Crystal & Symmetry & Case & Method & Remark & top zone-centre optical mode [cm-1] & measured \\
\hline
ordered Si0.5Ge0.25Sn0.25 & P-4m2 & uniaxially strained by -3% along [001] & r²SCAN & without LO-TO splitting & 384 & - \\
B2 RuAl & Pm-3m & +1.6% uniaxial strain along [001] & GGA-PBE & without LO-TO splitting & 307 & - \\
MoTiSr2O6 & P4/mmm & - & MACE-MPA-0 (machine-learned potential) & without LO-TO splitting & 652 & - \\
ordered Mg0.75Cd0.25 & Pm-3m & uniaxially strained by +0.8% along [001] & CHGNet 0.3.0 (machine-learned potential) & without LO-TO splitting & 181 & - \\
rutile TiO2 & P4_2/mnm & - & PW91 & without LO-TO splitting & 777 & highest zone-centre phonon 826 cm⁻¹ (rutile, B2g, highest Raman-active mode) \\
HfZrSe4 & P-3m1 & +2% biaxial strain in the (0001) plane, other dimensions held & PET-OMAD-S+D3(BJ) (machine-learned potential) & without LO-TO splitting & 260 & - \\
TaC & Fm-3m & on the lattice of ZrC & GGA-PBEsol & doubtful; without LO-TO splitting & 395 & - \\
hcp Zr & - & biaxially strained by -1.2% in the (0001) plane & DFT-LDA & without LO-TO splitting & 173 & - \\